Simulation summary

Within r²SCAN+U, ZnMnSnO4 (P4122) is found to have a quadrupole coupling size (Mn) of 7.88 MHz, a highest NQR line (Mn) of 2.34 MHz, a field gradient Vzz (Sn) of -0.22 ×10²¹ V/m² and a field gradient's asymmetry (Sn) of 0.91.
La2Pd4GaGe3 (P-4m2) was studied in DFT-r2SCAN, where its quadrupole coupling size (Ga) equals 22.2 MHz and its highest NQR line (Ga) equals 11.1 MHz.
Within r²SCAN+rVV10, Rb2Pu2HfSe6 (C2/m) is found to have a quadrupole coupling size (Hf) of 169 MHz and a highest NQR line (Hf) of 35.8 MHz.
TiIrPtAl (I-4m2) was studied in DFT-r2SCAN, where its quadrupole coupling size (Al) equals 2.20 MHz and its highest NQR line (Al) equals 0.660 MHz.
V2MnRh3 (Cmmm) was studied in DFT-r2SCAN, where its quadrupole coupling size (Mn) equals 6.33 MHz and its highest NQR line (Mn) equals 1.80 MHz.
MgHf2Nb (P4/mmm) was studied in DFT-r2SCAN, where its quadrupole coupling size (Hf) equals 719 MHz, its highest NQR line (Hf) equals 154 MHz, its field gradient Vzz (Nb) equals 8.99 ×10²¹ V/m², its field gradient's asymmetry (Nb) equals 0.00, its quadrupole coupling size (Nb) equals 69.6 MHz and its highest NQR line (Nb) equals 11.6 MHz.
Within r²SCAN+rVV10, Fr2MoO2S2 (C2/c) is found to have a quadrupole coupling size (S) of 5.40 MHz and a highest NQR line (S) of 2.98 MHz.
Within DFT-r2SCAN, Ni6GaSb (P4/mmm) is found to have a quadrupole coupling size (Sb) of 42.9 MHz and a highest NQR line (Sb) of 12.9 MHz.
Within DFT-r2SCAN, SrCr6S8 (R-3) is found to have a quadrupole coupling size (Cr) of 6.51 MHz and a highest NQR line (Cr) of 3.73 MHz.
Within DFT-r2SCAN, V3NiAl (P21/m) is found to have a quadrupole coupling size (Al) of 0.597 MHz and a highest NQR line (Al) of 0.159 MHz.
Within r²SCAN+U, Cr3B7O13Br (F-43c) is found to have a quadrupole coupling size (Br) of 0.256 MHz and a highest NQR line (Br) of 0.128 MHz.
Within r²SCAN+U+rVV10, RbCu2NiCl8 (P-3) is found to have a quadrupole coupling size (Cu) of 107 MHz, a highest NQR line (Cu) of 53.5 MHz, a field gradient Vzz (Ni) of -0.39 ×10²¹ V/m², a field gradient's asymmetry (Ni) of 0.00, a quadrupole coupling size (Ni) of 1.54 MHz and a highest NQR line (Ni) of 0.772 MHz.